{"formula": "amorphous HfO2 surface with OH at an areal density of 6.7 nm⁻²", "case": "surface Hf atom (bonded to 6 O, and to I of the adsorbate; 3.2 Å below the adsorbate-free surface's top heavy atom) beside reacted HI (split into I (on Hf) and H (on O)), coverage 0.84 per nm²", "xc": "r²SCAN ΔSCF on r²SCAN+rVV10 geometries", "remark": "its lab check passed, but had no case like this; one small patch, and a learned potential made the glass; other products may be lower; less sure for a transition metal in a compound", "core-level Hf 4f7/2 binding-energy shift (relative to the substrate's own line) [eV]": 0.24, "initial-state part of the Hf 4f7/2 shift (relative to the substrate's own line) [eV]": 0.28, "final-state (screening) part of the Hf 4f7/2 shift (relative to the substrate's own line) [eV]": -0.04}
{"formula": "amorphous Si3N4 bearing 4.3 NH2 groups and 4.3 NH groups per square nanometer", "case": "Hf atom (bonded to 4 O, and to 2 N of the surface) of intact adsorbed Hf(OMe)4, coverage 0.86 per nm²", "xc": "PBEsol ΔSCF on r²SCAN+rVV10 geometries", "remark": "not checked against measurements; one small patch, and a learned potential made the glass; the surface is metastable, as it has a lower form; less sure for a transition metal in a compound", "core-level Hf 4f7/2 binding-energy shift (relative to Hf bonded to 4 O in gaseous Hf(OMe)4) [eV]": -1.19}
{"formula": "clean W(110)", "case": "Hf atom (in C10H9ClHf; bonded to 10 C and Cl, and to 3 W of the surface) of reacted HfCp2Cl2 (split into C10H9ClHf (on W), H (on W) and Cl (on W)), coverage 0.88 per nm²", "xc": "r²SCAN ΔSCF on r²SCAN+rVV10 geometries", "remark": "not checked against measurements; other products may be lower; less sure for a transition metal in a compound", "core-level Hf 4f7/2 binding-energy shift (relative to Hf bonded to 2 Cl and 10 C in gaseous HfCp2Cl2, after adding the adsorbate-free surface's work function) [eV]": -1.83, "initial-state part of the Hf 4f7/2 shift (relative to Hf bonded to 2 Cl and 10 C in gaseous HfCp2Cl2, after adding the adsorbate-free surface's work function) [eV]": 0.74, "final-state (screening) part of the Hf 4f7/2 shift (relative to Hf bonded to 2 Cl and 10 C in gaseous HfCp2Cl2, after adding the adsorbate-free surface's work function) [eV]": -2.57}
{"formula": "α-cristobalite SiO2 (101) with silanol number α_OH = 4.9 nm⁻² (single silanols)", "case": "Hf atom (in Cl3H2Hf2O3; bonded to 3 O, and to 2 O of the surface) of the adsorbed product of the step Hf-O-H* + HfCl4 → Hf-O-HfCl3* + HCl (earlier: HfCl4 binds at O-H and loses Cl as HCl, then H2O replaces the grafted group's Cl with OH, releasing HCl (three times)), coverage 0.61 per nm²", "xc": "HSE06 ΔSCF on r²SCAN+rVV10 geometries", "remark": "not checked against measurements; the product may have lower forms; less sure for a transition metal in a compound", "core-level Hf 4f7/2 binding-energy shift (relative to Hf bonded to 4 Cl in gaseous HfCl4) [eV]": -1.15}
{"formula": "clean Ru(0001)", "case": "Hf atom (bonded to 4 I, and to 3 Ru of the surface) of intact adsorbed HfI4, coverage 0.99 per nm²", "xc": "r²SCAN ΔSCF on r²SCAN+rVV10 geometries", "remark": "not checked against measurements; partly dissociated, with a bond stretched by over 18%; less sure for a transition metal in a compound", "core-level Hf 4f7/2 binding-energy shift (relative to Hf bonded to 4 I in gaseous HfI4, after adding the adsorbate-free surface's work function) [eV]": -3.14, "initial-state part of the Hf 4f7/2 shift (relative to Hf bonded to 4 I in gaseous HfI4, after adding the adsorbate-free surface's work function) [eV]": -0.64, "final-state (screening) part of the Hf 4f7/2 shift (relative to Hf bonded to 4 I in gaseous HfI4, after adding the adsorbate-free surface's work function) [eV]": -2.50}
{"formula": "bare TiO2 anatase (101) surface", "case": "Hf atom (in Cl3Hf; bonded to 3 Cl, and to 3 O of the surface) of the adsorbed product of the step HfCl4 → HfCl3* + Cl*, coverage 0.86 per nm²", "xc": "r²SCAN ΔSCF on r²SCAN+rVV10 geometries", "remark": "not checked against measurements; the product may have lower forms; less sure for a transition metal in a compound", "core-level Hf 4f7/2 binding-energy shift (relative to Hf bonded to 4 Cl in gaseous HfCl4) [eV]": -1.78, "initial-state part of the Hf 4f7/2 shift (relative to Hf bonded to 4 Cl in gaseous HfCl4) [eV]": -0.41, "final-state (screening) part of the Hf 4f7/2 shift (relative to Hf bonded to 4 Cl in gaseous HfCl4) [eV]": -1.37}
{"formula": "hydroxyl-covered MgO(111) bearing 13.1 bridge-bonded OH per nm²", "case": "Hf atom (in Cl3Hf; bonded to 3 Cl, and to 3 O of the surface) of the adsorbed product of the step O-H* + HfCl4 → O-HfCl3* + HCl, coverage 1.09 per nm²", "xc": "PBEsol ΔSCF on r²SCAN+rVV10 geometries", "remark": "not checked against measurements; the product may have lower forms; less sure for a transition metal in a compound", "core-level Hf 4f7/2 binding-energy shift (relative to Hf bonded to 4 Cl in gaseous HfCl4) [eV]": -4.85}